{"compound": "tetragonal Bi2PtRuZr2", "space_group": "I-42d, #122", "method": "r2SCAN", "average self-force constant of Zr [N/m]": 162, "average self-force constant of Ru [N/m]": 190, "average self-force constant of Pt [N/m]": 162, "average self-force constant of Bi [N/m]": 172}
{"compound": "Ba5Ho8Mn4O21", "space_group": "I4/m", "method": "r²SCAN+U", "average self-force constant of Ba [N/m]": 97, "average self-force constant of Ho [N/m]": 245, "average self-force constant of Mn [N/m]": 199, "average self-force constant of O [N/m]": 142}
{"compound": "monoclinic C14H14CdN4S2", "space_group": "P2_1/c, #14", "method": "r²SCAN+rVV10", "average self-force constant of Cd [N/m]": 105, "average self-force constant of C [N/m]": 799, "average self-force constant of N [N/m]": 612, "average self-force constant of H [N/m]": 227, "average self-force constant of S [N/m]": 224}
{"compound": "triclinic InPSe2S2", "space_group": "P1, #1", "method": "r²SCAN+rVV10", "average self-force constant of In [N/m]": 142, "average self-force constant of P [N/m]": 327, "average self-force constant of Se [N/m]": 132, "average self-force constant of S [N/m]": 151}
{"compound": "cubic AuCaSrAs", "space_group": "F-43m, #216", "method": "r²SCAN+rVV10", "average self-force constant of Sr [N/m]": 78, "average self-force constant of Ca [N/m]": 53, "average self-force constant of Au [N/m]": 31, "average self-force constant of As [N/m]": 62}
{"compound": "ZnAlVO4", "space_group": "Imma", "method": "r²SCAN+U", "average self-force constant of Zn [N/m]": 170, "average self-force constant of Al [N/m]": 295, "average self-force constant of V [N/m]": 361, "average self-force constant of O [N/m]": 243}
{"compound": "monoclinic BiNF3", "space_group": "C2/c, #15", "method": "r²SCAN+rVV10", "average self-force constant of Bi [N/m]": 238, "average self-force constant of N [N/m]": 807, "average self-force constant of F [N/m]": 96}
{"compound": "cubic Ti3MgN", "space_group": "Pm-3m, #221", "method": "r2SCAN", "average self-force constant of Mg [N/m]": 119, "average self-force constant of Ti [N/m]": 167, "average self-force constant of N [N/m]": 226}